When a (331) slab of Th-Au-Cd compound ThAu2Cd in Fm-3m, No. 225 is calculated with DFT (r2SCAN), the surface energy γ is 1.13 J m-2.
We ran DFT (r2SCAN) on a (111) slab of Zr-Al compound Zr2Al3 in Fdd2, No. 43 and found that its surface energy γ is 1.94 J m-2.
We ran DFT (r2SCAN) on a (110) slab of scandium iron rhodium boride (Sc2FeRh5B2) in P4/mbm, No. 127 and found that its surface energy γ is 2.33 J m-2.
We ran DFT (r2SCAN) on the (11-2) surface of Li5TiAs3 in C2/c and found that its surface energy γ is 0.55 J m-2.
We ran DFT (r2SCAN) on a (10-12) slab of yttrium germanide (Y5Ge3) in P63/mcm, No. 193 and found that its surface energy γ is 1.16 J m-2.
When the (100) surface of cubic CoZrF6 in Fm-3m is calculated with DFT (r2SCAN), the surface energy γ is 0.37 J m-2.
When a (221) slab of V-W compound VW3 in Fm-3m, No. 225 is calculated with DFT (r2SCAN), the surface energy γ is 3.71 J m-2.
When a (001) slab of erbium titanium silicide (ErTiSi) in P4/nmm, No. 129 is calculated with DFT (r2SCAN), the surface energy γ is 0.91 J m-2.
When the (11-26) surface of Zr2MnFe3 in R-3m is calculated with DFT (r2SCAN), the surface energy γ is 2.41 J m-2.
We ran DFT (r2SCAN) on a (112) slab of Re-Be compound Re2Be in I4/mcm, No. 140 and found that its surface energy γ is 3.77 J m-2.
When CaGa2GeN4(102) surface in I-42m, No. 121 is calculated with DFT (r2SCAN), the surface energy γ is 1.49 J m-2.
We ran DFT (r2SCAN) on the (103) surface of W2Al in I4/mmm and found that its surface energy γ is 2.60 J m-2.